Calculated properties

Compound  Symmetry  System  Theory  Remark  Result
reaction AlH3(N(CH3)3)* → AlH2(N(CH3)3)* + H* on Al-terminated γ-TiAl(110)  -  -  harmonic transition-state theory on rev-vdW-DF2  this method missed its lab check on barriers  log10 of the forward rate coefficient in s⁻¹ at 200 °C 11.3; log10 of the forward rate coefficient in s⁻¹ at 300 °C 11.6; log10 of the forward rate coefficient in s⁻¹ at 400 °C 11.8; log10 of the reverse rate constant in s⁻¹ at 300 °C, per site at unit coverages 9.4; base-10 logarithm of the reactive sticking coefficient at 300 °C 0.0
layered hexagonal (held flat) GaN with Sc on 58.3% of the cation sites  -  stress-free, one quasi-random Sc28Ga20N48 cell  DFT-PBEsol  -  a 3.550 Å; c 4.482 Å
amorphous In-Ga-Zn oxide (In:Ga:Zn = 2:3:1)  -  O atom (bonded to 3 Ga; 2.18 Å from the defect) at interstitial H (charge -1; as a hydroxyl; nearest metals Ga at 2.3 Å, Ga at 2.4 Å, Ga at 2.5 Å, In at 2.5 Å and In at 2.8 Å)  HSE06 on r²SCAN geometries  such values missed their lab check; a learned potential made the glass; it may ionize in a larger cell; metals trap two of the electrons, and in HSE06 such forms are almost never as stable as charge +1  ¹⁷O QCC (C_Q) 5.21 MHz
Al(C2H5)2I adsorbed on Al/Sc-terminated Al3Sc(111)  -  -  detailed balance with unit sticking on RPBE//rev-vdW-DF2  the same calculation in rev-vdW-DF2 missed its lab check on binding energies; an adsorbate has partly split; some starts fell apart, so it may be short-lived  log10(kd/s⁻¹) for desorption at 200 °C 11.3; log10(kd/s⁻¹) for desorption at 300 °C 12.4; log10(kd/s⁻¹) for desorption at 400 °C 13.2
hydroxylated monoclinic HfO2(-111), with 2.3 terminal OH and 2.3 bridging OH per nm²  -  C atom (in C6H16HfN2; bonded to 2 H, N and C; C-N 1.45 Å, C-C 1.52 Å) of the adsorbed product of the step O-H* + O-Hf(NEtMe)3* → (O)2Hf(NEtMe)2* + HNEtMe (earlier: Hf(NEtMe)4 binds at O-H and loses NEtMe as HNEtMe), coverage 0.76 per nm²  HSE06 ΔSCF on r²SCAN+rVV10 geometries  its lab check passed, but had no case like this; the product may have lower forms  C 1s binding energy (referenced to the vacuum level of the adsorbate-free surface, calibrated to one measured line) 290.76 eV
amorphous phase of InGaZnO₄ (270 K/ps quench)  -  In atom (bonded to 6 O; 3.22 Å from the defect) at interstitial H (charge -1; as H on metal; nearest metals Ga at 1.7 Å, Zn at 1.8 Å, Zn at 2.6 Å, In at 3.0 Å and Ga at 3.1 Å)  DFT-r2SCAN  not checked against measurements; a learned potential made the glass; usually not the lowest form at this charge; without the cell's charged background, about 0.2 eV higher per unit of positive charge; with the core hole its sign may differ  initial-state In 1s core-level binding energy shift relative to the In average in the defect-free film -0.05 eV; defect-induced initial-state shift in the In 1s binding energy of the same atom -0.06 eV
aluminum nitride (AlN)  P6₃mc  substitutional C solute on the N site at the (0001) growth fault (I1), charge -1  DFT-r2SCAN  -  Q_Bader(C), site nearest the fault plane -3.08 e; dNN(C), site closest to fault plane 1.893 Å; Q_Bader(C), far from the fault -3.09 e; shortest interatomic distance to C at a site far from the fault 1.887 Å
Lu₃Pd₄  R3̄  r2SCAN structure  PBEsol + Boltzmann transport with a constant mean free path  not checked against measurements  transverse ordinary magnetoresistance Δρ/ρ0 (three-axis mean, B × mean free path = 100 T·nm) 2.7 %; transverse ordinary magnetoresistance Δρ/ρ0 (three-axis mean, B × mean free path = 1000 T·nm) 57 %; relative resistivity change from orbital motion in a longitudinal magnetic field, averaged over three axes at Bℓ = 100 T nm 1.3 %; relative resistivity change from orbital motion in a longitudinal magnetic field, averaged over three axes at Bℓ = 1000 T nm 26 %